First-principles data

compound  space group  functional  remark  result
NbMg6O8  #65  r²SCAN with independent particles and G0W0's gap, where absorption reaches 1 per μm  by direct transitions alone, 2.47 eV above the indirect gap  photon energy at α = 1 × 10⁴ cm⁻¹ 4.54 eV
Ag3Al5Se9  Pna21  r²SCAN+rVV10  -  magnetic moment per atom 0.00 μB per atom